DFT results

Ga on Si's site near the interface of SiO2 on the polar faces of Al0.25Ga0.75N, 5.8 Å into the amorphous SiO2 from interface 2, the N face, (000-1), of Al0.25Ga0.75N against SiO2, at a site bonded to 4 O | HSE06 (remark: one site in one model; a metastable level; this method missed its lab check) | 0/-1 CTL relative to the Al₀.₂₅Ga₀.₇₅N VBM 0.71 eV | depth of the (0/-1) level below the Al₀.₂₅Ga₀.₇₅N conduction band minimum 3.01 eV | (0/-1) charge transition level above the VBM of amorphous SiO₂ 1.54 eV | separation between the amorphous SiO₂ conduction-band edge and the 0/-1 trap level, E_C − E_t 5.93 eV
CN* → C* + N* on Al/Ru-terminated RuAl(110) | RPBE//rev-vdW-DF2 (remark: the surface itself rearranges) | forward activation barrier from the adsorbed reactant 1.77 eV
zinc-blende GaSb (F-43m), I on Sb's site | r2SCAN+rVV10 with HSE06 band edges | maximum stable charge state, q_max 2 e | lowest stable net charge 0.00 e
amorphous In-Ga oxide (In:Ga = 1:5), In atom (bonded to 6 O at 2.05 to 2.55 Å), defect-free, quenched sample 3 | HSE06 on r2SCAN geometries (remark: such values missed their lab check, which had only other elements; a learned potential made the glass) | ¹¹⁵In C_Q 264 MHz
(0001)-oriented β-Si₃N₄ functionalized with OH (6.0 nm⁻²) and NH (6.0 nm⁻²), ordered monolayer of the silanetriol C12H25F3O3Si (O-H* + R-Si(OH)3 → O-Si(OH)2R* + H2O, R = 12,12,12-trifluorododecyl), 4 molecules per nm², 2 per cell | BEEF-vdW on rev-vdW-DF2 geometries (remark: this kind of calculation missed its lab check; such changes were mostly too negative; the silanes aren't cross-linked) | work function shift relative to the uncoated surface, from the vacuum potential step in the absence of band bending 0.70 eV
a 4-layer stack of GaSe in AbbA CaaC AbbA BaaB stacking, sites lettered from the bottom, anions in capitals | LDA (remark: not checked against measurements) | interlayer spacing between layers 1 and 2 from the bottom (nearest atomic planes) 3.097 angstrom | interlayer spacing between layers 2 and 3 from the bottom (nearest atomic planes) 3.095 angstrom | interlayer spacing between layers 3 and 4 from the bottom (nearest atomic planes) 3.144 angstrom
Cl ingress at the Si-terminated (011) face of PtSi, axes b < a < c, 1.3 Cl atoms/nm², from its most stable site on the surface to that 2.37 to 4.73 Å deep | rev-vdW-DF2 (remark: not checked against measurements; the saddle leads to a state with a displaced host atom) | energy barrier for the entire pathway, neglecting zero-point vibrational energy 6.79 eV
interstitial Ag near the interface of amorphous Al2O3 on amorphous InGa3Zn2O8, 1.5 Å into the amorphous InGa3Zn2O8 from interface 2, bonded to 4 O at charge +3, bonded to 3 O + 1 Zn at charge +1, Fermi level at the VBM of amorphous InGa3Zn2O8, against fcc Ag | HSE06 (remark: one site in one model; includes a wider rearrangement of the stack; the defect moves or rebonds away from this site; not converged with the cell's size; a hybrid's energy for a metal is a doubtful reference; not checked against measurements) | E_form(q = +3) -2.93 eV | E_form(q = +2) -2.13 eV
baddeleyite (zirconia), niobium substituting for zirconium adjacent to strontium substituting for zirconium, charge -2, spin 1/2, about C1 symmetry, nucleus: Sr with 7 O at 2.29 to 2.48 Å, part of the defect, 3.34 Å from the atom with the most spin | PBEsol on HSE06 geometries (remark: the isotropic part lacks core polarization) | a_iso(⁸⁷Sr) -0.07 MHz | b(⁸⁷Sr) (hyperfine convention A∥ = a + 2b) -0.14 MHz
indium gallium oxide (amorphous, 3 In per 1 Ga), O atom (neighbours Ga at 1.84 Å (which has 4 O), In at 2.16 Å (6 O), In at 2.18 Å (6 O), In at 2.52 Å (6 O)), defect-free, quenched sample 5 | r2SCAN (remark: not checked against measurements; a learned potential made the glass) | O 1s BE shift (initial state only) vs. mean O BE of the defect-free film 0.47 eV
amorphous InGaZnO_x (In/Ga/Zn molar ratio 3/1/1), In atom (bonded to 6 O; 2.57 Å from the defect) at interstitial H (charge +1; as a hydroxyl; nearest metals In at 2.6 Å, In at 2.6 Å, In at 2.6 Å, Ga at 2.7 Å and In at 2.8 Å) | HSE06 on r2SCAN geometries (remark: such values missed their lab check, which had only other elements; a learned potential made the glass; includes a lasting rearrangement of the glass) | ¹¹⁵In C_Q 254 MHz
hydroxylated (-111) surface of monoclinic HfO₂ with 2.3 terminal and 2.3 bridging OH groups per nm², surface Hf atom (bonded to 6 O, and to O of the adsorbate; 1.9 Å below the adsorbate-free surface's top heavy atom) beside the adsorbed product of the step O-W(NtBu)2(NMe2)* + H2O → O-W(NtBu)2(OH)* + HNMe2 (earlier: W(NtBu)2(NMe2)2 binds at O-H and loses NMe2 as HNMe2), coverage 0.76 per nm² | r2SCAN ΔSCF on r2SCAN+rVV10 geometries (remark: its lab check passed, but had no case like this; the product may have lower forms; less sure for a transition metal in a compound) | ΔBE(Hf 4f7/2) vs. the substrate peak -0.05 eV | initial-state contribution to the Hf 4f7/2 core-level shift relative to the substrate peak -0.11 eV | final-state term of ΔE_B(Hf 4f7/2) relative to the substrate peak 0.06 eV
Si,Ce-codoped polar orthorhombic ZrO₂ (Pca2₁) with 3.12% Si and 3.12% Ce on the cation sites, stress-free, one quasi-random Zr30SiCeO64 cell | LDA (remark: not checked against measurements) | lattice parameter a 5.223 angstrom | cell parameter b 5.014 angstrom | cell length c 5.034 angstrom
Al(100) surface carrying 0.8 adsorbed bromine atoms per nm², with no termination before adsorption, removal of one surface atom as AlBr(g), 1.27 nm² cell | rev-vdW-DF2//r2SCAN+rVV10 (remark: not checked against measurements; an upper bound) | removal energy of the most easily removed site found, with surface species providing any ligands 2.03 eV
amorphous Ga-Zn oxide (Ga:Zn = 2:1), H atom (of a hydroxyl; nearest O at 0.977 and 1.96 Å; its O has Zn at 1.98 Å (which has 3 O), Zn at 2.00 Å (4 O)) at interstitial H (charge -1; as a hydroxyl; nearest metals Zn at 2.2 Å, Zn at 2.5 Å, Ga at 2.5 Å, Ga at 2.7 Å and Ga at 2.7 Å) | r2SCAN (remark: such values missed their lab check, which had only other elements; a learned potential made the glass; the structure isn't a minimum in HSE06; metals trap two of the electrons; includes a lasting rearrangement of the glass) | electric quadrupole coupling constant C_Q of the ²H nucleus 0.256 MHz | EFG asymmetry parameter η 0.06
α-cristobalite SiO₂(101) surface with 4.9 single silanol groups per nm², band of the Si-O stretch of O bonded to Hf and Si (mixed with the Hf-O stretch of O bonded to Hf and Si; motion of the slab's own bonds; one mode per cell) at the reacting site after the step O-Hf(C5H5)(OH)2* + H2O → O-Hf(OH)3* + CpH (earlier: HfCp(NMe2)3 binds at O-H and loses NMe2 as HNMe2, then H2O replaces the grafted group's NMe2 with OH, releasing HNMe2 (twice)), 1.6 nm² cell | PBEsol (remark: not checked against measurements; the product may have lower forms) | absolute IR intensity A per cell (E-field perpendicular to the surface) 190 km/mol